DFT results

At the r²SCAN level, Mo substituting for Ge in FeGe2 [I4/mcm] (1 in 16) shows an electronic density of states near the Fermi level (within about 0.4 eV) of 0.446 states/eV per atom, a spin polarization near the Fermi level of -1.90 %, a total spin magnetic moment of the cell of 14.37 Bohr magnetons and a largest on-site spin moment of 2.101 Bohr magnetons.
According to HSE06, ZrRh2 [Pnma] has an electronic density of states near the Fermi level (within about 0.4 eV) of 0.517 states/eV per atom.
According to rVV10, substitutional F on the Cl site (site 4 of 4) in W2NCl8 [P-1] (1 in 24) has an electronic density of states near the Fermi level (within about 0.4 eV) of 0.583 states/eV per atom.
According to HSE06, neutral interstitial H in Zr5S2 [P-1] (28-atom cell) has an electronic density of states near the Fermi level (within about 0.4 eV) of 0.490 states/eV per atom.
According to r²SCAN, substitutional Ni on the Au site in Nb2Ru2Au [P4/mbm] (1 in 6) has an electronic density of states near the Fermi level (within about 0.4 eV) of 0.615 states/eV per atom.
According to r²SCAN+rVV10, neutral interstitial N in CuIn4 [C2/m] (30-atom cell) has an electronic density of states near the Fermi level (within about 0.4 eV) of 0.362 states/eV per atom.
According to r²SCAN, Bi substituting for Sn (site 3 of 3) in ScFe6Sn6 [P6/mmm] (1 in 18) has an electronic density of states near the Fermi level (within about 0.4 eV) of 0.478 states/eV per atom, a spin polarization near the Fermi level of -16.56 %, a total spin magnetic moment of the cell of 43.84 Bohr magnetons and a largest on-site spin moment of 2.717 Bohr magnetons.
According to LDA, La4PSe3 [I4/mmm] has an electronic density of states near the Fermi level (within about 0.4 eV) of 0.441 states/eV per atom.
According to r²SCAN, a neutral Y vacancy (next to 2 Bi, 6 Mg and 6 Y) in Mg5Y6Bi [Immm] (24-atom cell) has an electronic density of states near the Fermi level (within about 0.4 eV) of 0.818 states/eV per atom.
According to HSE06, La2Pt4AlSi3 [C222] has an electronic density of states near the Fermi level (within about 0.4 eV) of 0.429 states/eV per atom.
According to rVV10, substitutional Mg on the Ta site in 2H-TaS2 (1 in 8) has an electronic density of states near the Fermi level (within about 0.4 eV) of 0.571 states/eV per atom.
According to optB88-vdW, Pd substituting for Au in CoAuSn6 [R-3] (1 in 4) has an electronic density of states near the Fermi level (within about 0.4 eV) of 0.561 states/eV per atom.
At the r²SCAN-L level, substitutional Mo on the vanadium site in VCrB2 [Amm2] (1 in 7) shows an electronic density of states near the Fermi level (within about 0.4 eV) of 0.552 states/eV per atom.
According to HSE06+D3(BJ), Hf2TaS4Te2 [P3m1] has an electronic density of states near the Fermi level (within about 0.4 eV) of 0.285 states/eV per atom.
According to r²SCAN-L, Nb9Pd26Ge [I4/mmm] has an electronic density of states near the Fermi level (within about 0.4 eV) of 0.516 states/eV per atom.
According to PBEsol, substitutional Si on the Ga site in Mg2PtGaO6 [R3] (1 in 4) has an electronic density of states near the Fermi level (within about 0.4 eV) of 0.381 states/eV per atom.
According to r²SCAN, substitutional Ni (12-fold site) in beta-W (1 in 32) has an electronic density of states near the Fermi level (within about 0.4 eV) of 0.435 states/eV per atom.
At the rMS-RPBEl level, a neutral Te monovacancy (next to 3 Ta) in HfTaS2Te2 [P3m1] (24-atom cell) shows an electronic density of states near the Fermi level (within about 0.4 eV) of 0.357 states/eV per atom.
At the r²SCAN+rVV10 level, Sc4Ru7Ge6 [Im-3m] shows an electronic density of states near the Fermi level (within about 0.4 eV) of 0.697 states/eV per atom.
According to OFR2, a neutral Al-on-Ir antisite defect in Ti3Ir2NiInAl2 [Amm2] (27-atom cell) has an electronic density of states near the Fermi level (within about 0.4 eV) of 0.466 states/eV per atom.
According to r²SCAN, a neutral Ca vacancy in Ca2LaCu4Ga2 [C2/m] (27-atom cell) has an electronic density of states near the Fermi level (within about 0.4 eV) of 0.537 states/eV per atom.
At the r²SCAN level, substitutional Ti on the vanadium site (13-fold site) in a sheet of V3S2 (6.67% Ti) shows an electronic density of states near the Fermi level (within about 0.4 eV) of 0.689 states/eV per atom.
At the MS-PBEl level, Ba2SrFeSn2O9 [P3m1] shows an electronic density of states near the Fermi level (within about 0.4 eV) of 0.091 states/eV per atom, a spin polarization near the Fermi level of 96.62 % and a largest on-site spin moment of 3.423 Bohr magnetons.
At the HSE12 level, substitutional Sn on the Pt site (11-fold site) in Pt2Si [P31m] (1 in 18) shows an electronic density of states near the Fermi level (within about 0.4 eV) of 0.174 states/eV per atom.
According to HSE06, Rh2CuAl3 [P2/m] (remark: doubtful: the cells may differ in a second way, such as a distortion that only some of them made, so their differences needn't come from the stated change) has an electronic density of states near the Fermi level (within about 0.4 eV) of 0.309 states/eV per atom.
According to r²SCAN, substitutional Pd on the Ir site in A15 Mo3Ir (1 in 8) has an electronic density of states near the Fermi level (within about 0.4 eV) of 1.045 states/eV per atom.
According to r²SCAN, a neutral Ta-on-Fe antisite in Ta5Mo4Fe [P4/mmm] (40-atom cell) has an electronic density of states near the Fermi level (within about 0.4 eV) of 0.698 states/eV per atom, a spin polarization near the Fermi level of 3.42 % and a largest on-site spin moment of 1.800 Bohr magnetons.
According to MS1, a neutral Fe-on-In antisite defect in Fe3In [P63/mmc] (24-atom cell) has an electronic density of states near the Fermi level (within about 0.4 eV) of 0.632 states/eV per atom, a spin polarization near the Fermi level of -36.87 %, a total spin magnetic moment of the cell of 50.46 Bohr magnetons and a largest on-site spin moment of 2.983 Bohr magnetons.
At the optB88-vdW level, a neutral Zr monovacancy (next to 3 Se and 3 Te) in ZrPtSe2Te2 [P3m1] (36-atom cell) shows an electronic density of states near the Fermi level (within about 0.4 eV) of 0.342 states/eV per atom.
At the LDA (VWN) level, Ni3Al3Ga [R-3m] shows an electronic density of states near the Fermi level (within about 0.4 eV) of 0.438 states/eV per atom.
At the MS-PBEl level, a neutral Ge monovacancy (next to 2 Ge, 2 Pd and 4 Pt) in Pt7PdGe3Si5 [Pm] (32-atom cell) shows an electronic density of states near the Fermi level (within about 0.4 eV) of 0.243 states/eV per atom.
At the HSE12s level, a neutral Ni-on-Zn antisite (next to 5 Cu and 3 Ni) in NiCu2Zn3 [P-3m1] (36-atom cell) shows an electronic density of states near the Fermi level (within about 0.4 eV) of 0.271 states/eV per atom.